Computed values

hexagonal In2MgAs2 [P63/mmc], (11-20) slab, 8.1 Å thick film by GGA-PBEsol (remark: doubtful) → electronic density of states near the Fermi level (within about 0.2 eV) 0.121 states/eV per atom
RbLi2AsCl6 [R-3] by GGA-PBEsol → average electron effective mass 1.04 m0